{"formula": "tetragonal RaAuSeF", "sg": "P4/nmm", "case": "same cell size and shape as RaAuSF", "xc": "PET-MAD-S 1.6 (machine-learned potential)", "lowest optical phonon at the zone centre (negative if imaginary) [cm⁻¹]": -35.49}
{"formula": "monoclinic Sr₂LuAsO₆", "sg": "C2/m", "xc": "HSE06", "computed band gap [eV]": 5.57}
{"formula": "orthorhombic SrPdO₃", "sg": "Cmcm", "xc": "SevenNet-0+D3(BJ) (machine-learned potential)", "remark": "doubtful: it relaxed to a cell whose proportions differ from the given one's by over 8%", "volume [Å³/atom]": 12.2}
{"formula": "cubic CuMgPtSb", "sg": "F4̄3m", "xc": "r2SCAN+SOC", "density of states within about 0.2 eV of the Fermi level [states/eV per atom]": 0.230, "mean Fermi velocity [10⁵ m/s]": 5.825}
{"formula": "Hf3Zr2TiAu3Cu3", "sg": "Cmm2", "xc": "SevenNet-0 (machine-learned potential)", "volume [Å³/atom]": 17.9}
{"formula": "Cu2HgSiSe2S2", "sg": "Fmm2", "xc": "MS2", "remark": "doubtful: it includes the strain energy of another functional's geometry", "energy of mixing from Cu2HgSiS4 and Cu2HgSiSe4 in the I-42m structure [meV/atom]": 5.579}
{"formula": "orthorhombic Ag₂AsS₃", "sg": "Imm2", "xc": "PBEsol", "lowest optical phonon at the zone centre (negative if imaginary) [cm⁻¹]": 38.52}
{"formula": "Cd3Hg2Se2Te3", "sg": "R3m", "xc": "Stillinger-Weber (force field)", "remark": "without LO-TO splitting", "top optical phonon [cm-1]": 239}